Computed values

With r²SCAN, we obtain for monoclinic SrYAlTiO<sub>6</sub> in Pc a bulk modulus of 196 GPa.
With r²SCAN, we obtain for AlNb4O10 in P42/mnm a bulk modulus of 245 GPa.